Computed values

CaTaNi<sub>10</sub> [Pmmm]
functional: r²SCAN
resistivity times mean free path along worst axis: 18.4 ×10⁻¹⁶ Ω m²
spin polarisation of current: 5 %

Co<sub>2</sub>In<sub>3</sub> [C2/m]
functional: r²SCAN
shear modulus: 44.8 GPa
Young's modulus: 114 GPa
Poisson ratio: 0.28
density: 8.38 g/cm³
hydrostatic bulk modulus: 85.1 GPa
universal anisotropy index: 1.1

Mg<sub>4</sub>Zn<sub>3</sub>In [P4/mmm]
functional: r²SCAN
reflectance (450 nm): 81 %
reflectance (550 nm): 71 %
reflectance (633 nm): 83 %
reflectance (650 nm): 87 %

RbBaBr<sub>3</sub> [Pnma]
functional: r2SCAN+rVV10
electrons per atom (filled shells, Rb 4p): 6.0
band centre from the valence band top (filled shells, Rb 4p): -8.92 eV
electrons per atom (filled shells, Ba 5p): 6.0
band centre from the valence band top (filled shells, Ba 5p): -11.14 eV
electrons per atom (filled shells, Br 4p): 5.8
band centre from the valence band top (filled shells, Br 4p): -0.96 eV